First-principles data

NbIrGa5 (P4/mmm) was studied in PET-OMat-S (machine-learned potential), where its bulk modulus equals 118 GPa. Within PBEsol, Hf3BN2 (Immm) is found to have a bulk modulus of 249 GPa. Within AFQMC, antifluorite Be2C is found to have a bulk modulus of 211 GPa. InGaPSb (P222_1) (with the lattice vectors of InAlPSb) was studied in r2SCAN, where its bulk modulus equals 58 GPa. IrSi2 (C2/m) was studied in MACE-MPA-0 (machine-learned potential), where its bulk modulus equals 172 GPa. KNaSe (P4/nmm) was studied in PBEsol, where its bulk modulus equals 22 GPa. VHf2Se6 (P-31m) was studied in rVV10, where its bulk modulus equals 38 GPa. Mg2Pt9Ru (P4/mmm) was studied in r2SCAN, where its bulk modulus equals 229 GPa. Lu9ZnGa2 (Cmmm) was studied in r2SCAN, where its bulk modulus equals 58 GPa. IrCoNiSi6 (Imm2) was studied in MACE-MPA-0 (machine-learned potential), where its bulk modulus equals 171 GPa. Pd2Pt6Zr (Imm2) was studied in PET-MAD-S 1.6 (machine-learned potential), where its bulk modulus equals 194 GPa. Sc4As2PSe (P4/mmm) was studied in HISS, where its bulk modulus equals 100 GPa. V4AlSn (I422) was studied in PBEsol, where its bulk modulus equals 142 GPa. Cs2KInF6 (Fm-3m) (with the lattice vectors of Cs2KNiF6) was studied in PET-OMat-S (machine-learned potential), where its bulk modulus equals 52 GPa. Within PBEsol, Ti5Mg3 (Cmmm) is found to have a bulk modulus of 82 GPa. AuCuS (Cmcm) was studied in MACE-MPA-0 (machine-learned potential), where its bulk modulus equals 53 GPa. CdSnP2 (P-4m2) was studied in SevenNet-l3i5 (machine-learned potential), where its bulk modulus equals 53 GPa. Within PBEsol, RbAgHgSe2 (I-4m2) is found to have a bulk modulus of 28 GPa. Within MACE-MPA-0 (machine-learned potential), In4AlP3As2 (I-4m2) is found to have a bulk modulus of 66 GPa. Ti5VFe6 (Immm) was studied in SevenNet-l3i5 (machine-learned potential), where its bulk modulus equals 204 GPa. Within MACE-MPA-0 (machine-learned potential), AgZn2AlTe4 (I-42m) is found to have a bulk modulus of 41 GPa. Pd2Cu3Au3 (P2/m) was studied in MACE-MPA-0 (machine-learned potential), where its bulk modulus equals 139 GPa. Within PET-OMat-S (machine-learned potential), Ag5Tl3 (C2/m) (remark: doubtful: it relaxed to a cell whose proportions differ from the given one's by over 8%) is found to have a bulk modulus of 52 GPa. Within PET-OMat-S (machine-learned potential), Rh7Si (Fm-3m) is found to have a bulk modulus of 244 GPa. TaNbInC (P-3m1) was studied in HSE06, where its bulk modulus equals 184 GPa. Hf6N6TeS2 (P-31m) was studied in PET-MAD-S 1.6 (machine-learned potential), where its bulk modulus equals 160 GPa. Mn2Fe5Pd3 (P2/m) was studied in MACE-MPA-0 (machine-learned potential), where its bulk modulus equals 125 GPa. Within r2SCAN, Cs2CdGeO4 (I-4) is found to have a bulk modulus of 55 GPa. PbZn2O3 (Immm) was studied in SevenNet-l3i5 (machine-learned potential), where its bulk modulus equals 120 GPa. BeZnPb2As4 (P1) was studied in PET-MAD-S 1.6 (machine-learned potential), where its bulk modulus equals 56 GPa. LaRu12 (I4/mmm) was studied in PET-OMat-S (machine-learned potential), where its bulk modulus equals 169 GPa. Tl2TeS4 (C2/m) was studied in r²SCAN+D3(BJ), where its bulk modulus equals 20 GPa.